crystal  space group  case  functional  remark  result
WMo2Co2  I4mm, No. 107  (110) facet, 10.9 Å thick  hybrid DFT (HSE06)  -  density of states within about 0.2 eV of the Fermi level 0.399 states/eV per atom; spin polarisation near the Fermi level -8.09 %; largest spin moment on one atom 1.938 μB
LaScC  Pmmn  (010) surface, 18.3 Å film  DFT-PBEsol  -  density of states within about 0.2 eV of the Fermi level 1.040 states/eV per atom
Sc2Au3Ag  P4mm  (110) surface, 9.9 Å film  hybrid DFT (HSE06)  -  density of states within about 0.2 eV of the Fermi level 0.438 states/eV per atom
Hf2InN  R3m, No. 160  (11-20) facet, 4.8 Å thick  hybrid DFT (HSE06)  -  density of states within about 0.2 eV of the Fermi level 0.575 states/eV per atom
Hf2MoPd  P4/mmm, No. 123  (110) facet, 9.3 Å thick  HISS  -  density of states within about 0.2 eV of the Fermi level 0.584 states/eV per atom
BaSrGe3  Cmcm, No. 63  -  HISS  -  density of states within about 0.2 eV of the Fermi level 0.445 states/eV per atom
Ru2NiAl3  P4/mmm, No. 123  (101) facet, 8.4 Å thick  DFT (r2SCAN)  -  density of states within about 0.2 eV of the Fermi level 0.605 states/eV per atom
MgAuIn  F-43m, No. 216  (110) facet, 6.8 Å thick  DFT (LDA)  -  density of states within about 0.2 eV of the Fermi level 0.532 states/eV per atom
MnFe2CoNi2  P4/mmm, No. 123  (110) facet, 6.9 Å thick  SOGGA  doubtful  density of states within about 0.2 eV of the Fermi level 1.058 states/eV per atom
MoRh  P4/mmm  (110) surface, 11.5 Å film  MS0  -  density of states within about 0.2 eV of the Fermi level 0.788 states/eV per atom
ordered RhIn0.2Al0.8  P4/mmm, No. 123  (101) facet, 8.7 Å thick  hybrid DFT (HSE06)  -  density of states within about 0.2 eV of the Fermi level 0.251 states/eV per atom
BaCuGa2  Cmcm, No. 63  (001) facet, 14.2 Å thick  DFT (r2SCAN)  doubtful  density of states within about 0.2 eV of the Fermi level 0.432 states/eV per atom